Simulation summary

formula, symmetry, theory, remark, energy of mixing from V4Ni3 and V4Pd3 in the P6/mmm structure [meV/atom]
V4NiPd2, Cmmm, mBEEF, doubtful: it includes the strain energy of another functional's geometry, -3.222